Computed values

r²SCAN predicts that rhombohedral YIrH<sub>6</sub> (R-3m, #166) has a mean atomic volume of 8.4 Å^3/atom.
r²SCAN predicts that Na3Cr4O8 (R3m) has a mean atomic volume of 10.8 Å^3/atom.